hydroxylated wurtzite ZnO(10-10) (OH_t 3.0 nm⁻², OH_br 3.0 nm⁻², H₂O 3.0 nm⁻²), surface O atom (bonded to H and 3 Zn; donating an H bond to O; 1.7 Å below the adsorbate-free surface's top heavy atom) beside reacted acetic acid (split into C2H3O2 (on Zn) and H (on O)), θ = 0.75 nm⁻² by HSE06 ΔSCF on r2SCAN+rVV10 geometries (remark: other products may be lower) => core-level O 1s binding energy (from the vacuum level of the adsorbate-free surface, calibrated to one measured line) 536.46 eV, core-level O 1s binding-energy shift (relative to the substrate's own line) 1.51 eV
pristine (0001) facet of β-phase Si₃N₄, O atom (in C4H10AlO; bonded to C and Al, and to Si of the surface) of the adsorbed product of the step AlMe2(OiPr) → AlMe(OiPr)* + Me*, θ = 0.67 nm⁻² by HSE06 ΔSCF on r2SCAN+rVV10 geometries (remark: its lab check passed, but had no case like this; the surface is metastable, as it has a lower form; the product may have lower forms) => core-level O 1s binding energy (from the vacuum level of the adsorbate-free surface, calibrated to one measured line) 538.33 eV
hydroxylated monoclinic HfO2(-111), with 2.3 terminal OH and 2.3 bridging OH per nm², surface O atom (bonded to 3 Hf, and to Si of the adsorbate; 1.4 Å below the adsorbate-free surface's top heavy atom) beside intact adsorbed SiH3(NEt2), coverage 0.76 per nm² by PBEsol ΔSCF on r2SCAN+rVV10 geometries (remark: its lab check passed, but had no case like this) => core-level O 1s binding energy (from the vacuum level of the adsorbate-free surface, calibrated to one measured line) 535.81 eV, core-level O 1s binding-energy shift (relative to the substrate's own line) 0.47 eV
pristine monoclinic ZrO₂(-111), surface O atom (bonded to 2 Zr, and to C of the adsorbate; level with the adsorbate-free surface's top heavy atom) beside intact adsorbed dicobalt hexacarbonyl tert-butylacetylene, θ = 0.75 nm⁻² by r2SCAN ΔSCF on r2SCAN+rVV10 geometries (remark: its lab check passed, but had no case like this; at best metastable, as a reacted form is lower; less sure, as electrons probably drifted into a level that the hole pulls down) => core-level O 1s binding energy (from the vacuum level of the adsorbate-free surface, calibrated to one measured line) 536.41 eV, core-level O 1s binding-energy shift (relative to the substrate's own line) 1.26 eV, final-state (screening) part of the O 1s shift (relative to the substrate's own line) 0.55 eV
clean bixbyite In₂O₃(111) surface, O atom (in CHO2; bonded to C, and to In of the surface; one of 2 alike) of reacted HCOOH (split into CHO2 (on In) and H (on O)), θ = 0.56 nm⁻² by HSE06 ΔSCF on r2SCAN+rVV10 geometries (remark: other products may be lower) => core-level O 1s binding energy (from the vacuum level of the adsorbate-free surface, calibrated to one measured line) 537.24 eV, core-level O 1s binding-energy shift (relative to the substrate's own line) 2.34 eV
(0001)-oriented α-Al₂O₃ with its surface hydroxylated to 15.3 bridging OH per nm², O atom (in a molecule with no bond to the surface; bonded to H and C; donating an H bond to O) of intact adsorbed tBuCOOH, θ = 0.73 nm⁻² by HSE06 ΔSCF on r2SCAN+rVV10 geometries => core-level O 1s binding energy (from the vacuum level of the adsorbate-free surface, calibrated to one measured line) 537.35 eV, core-level O 1s binding-energy shift (relative to the substrate's own line) 3.19 eV
(101) surface of α-cristobalite SiO₂ with a single-silanol density of 4.9 nm⁻², O atom (in C6H18N3O3Zr; bonded to 2 O; accepting an H bond from O) of the adsorbed product of the step O-Zr(NMe2)3* + O3 → O-Zr(NMe2)2(NMeCH2-OOOH)* (earlier: Zr(NMe2)4 binds at O-H and loses NMe2 as HNMe2), θ = 0.61 nm⁻² by r2SCAN ΔSCF on r2SCAN+rVV10 geometries (remark: its lab check passed, but had no case like this; the product may have lower forms; less sure, as electrons probably drifted into a level that the hole pulls down) => core-level O 1s binding energy (from the vacuum level of the adsorbate-free surface, calibrated to one measured line) 540.50 eV, core-level O 1s binding-energy shift (relative to the substrate's own line) 2.53 eV, final-state (screening) part of the O 1s shift (relative to the substrate's own line) -0.78 eV
a-InGaZnO₄ (6.9 OH/nm²), surface O atom (bonded to Ga and In; 1.2 Å below the adsorbate-free surface's top heavy atom) beside the adsorbed product of the step O-H* + O-AlMe(OiPr)* → (O)2Al(OiPr)* + CH4 (earlier: AlMe2(OiPr) monomer binds at O-H and loses Me as CH4), θ = 0.86 nm⁻² by HSE06 ΔSCF on r2SCAN+rVV10 geometries (remark: its lab check passed, but had no case like this; one small patch, and a learned potential made the glass; the surface is metastable, as it has a lower form; the product may have lower forms) => core-level O 1s binding energy (from the vacuum level of the adsorbate-free surface, calibrated to one measured line) 533.91 eV, core-level O 1s binding-energy shift (relative to the substrate's own line) -0.63 eV
amorphous HfO2 between TiN(111) electrodes with 5.2 more O per nm², O atom (bonded to 2 Hf at 2.19 to 2.29 Å and 3 Ti at 2.21 to 2.38 Å; 1.4 Å outside the electrode's outer plane) in a stack by LAK ΔSCF on r2SCAN geometries (remark: atoms' shifts narrowly missed their lab check; one small model of the interface; the stack has a lower, rebuilt form; the oxide's binding energies are probably too high) => core-level O 1s binding energy (from the Fermi level, calibrated to one measured line) 531.69 eV